Calculated properties

[GW (G0W0 from r2SCAN)] BaGe₂P₂ (P4₂mc): theoretical band gap = 1.32 eV
[DFT-HSE06] RbTlBiBr₆ (P312): theoretical band gap = 0.72 eV
[DFT-HSE06] CaCr₂F₁₀ (C2): theoretical band gap = 3.47 eV
[DFT-HSE06] MnS6Br2 (C2/m): theoretical band gap = 2.82 eV
[DFT-HSE06] MgP (P4₂/mnm): theoretical band gap = 1.34 eV
[DFT-r2SCAN] Tl₂Ni₂NpS₄ (C2/m): theoretical band gap = 0.40 eV
[DFT-HSE06] Na₃Al(SO₄)₃ (R3̄): theoretical band gap = 7.71 eV
[DFT-HSE06] K₄Mn₃F₁₂ (I4₁/amd): theoretical band gap = 2.93 eV